Q: What does r2SCAN+rVV10 give for the reaction SiH2Cl2(g) → SiH2Cl* + Cl* (dissociative adsorption) at two neighbouring atoms of a step's edge (bare Si and bare Si) on otherwise H-covered 4H-SiC(000-1) with bilayer steps (2.62 nm² cell) (remark: a structure isn't fully relaxed; its electronic state is in doubt)?
A: The zero-point correction to the reaction energy (from the separated reactants to the product) is 0.05 eV.

Task: estimate the r2SCAN+rVV10 result for the reaction Si-O + NH3 → Si-NH2 + H-O of one molecule with one Si-O bond in P2O5-SiO2 glass with an atomic ratio Si:P of 8:1 (model composition Si32P4O74) (one representative site, d(Si–O) = 1.6 Å, ∠Si–O–Si = 161°, attacked Si bound to 4 O, leaving O to 2 Si) (remark: the glass is a bond-switching model; other bonds change too; the attacked bond doesn't fully break).
Answer: zero-point correction to the reaction energy (from the free gas and the empty glass) 0.14 eV

Q: What does r2SCAN+rVV10 give for the etch step (*Si)(*SiH)SiF2 + H2O2(g) → (*Si)SiF2(OH) + *SiH(OH) (H2O2 breaking the Si-Si chain bond; once the site has reacted with 1 HF) on H/Si(110) at a coverage of one H on every top-layer Si atom (simulation cell of 1.25 nm²)?
A: The zero-point correction to the reaction energy (from the separated reactants to the product) is 0.10 eV.

Q: What does r2SCAN+rVV10 give for the etch step HBr(g) → Br (on 1 Ir) + H (on 1 O) (HBr splitting its H-Br bond, starting over Ir and O) on bare IrO2(110) (1.20 nm² cell)?
A: The zero-point correction to the reaction energy (from the separated reactants to the product) is 0.20 eV.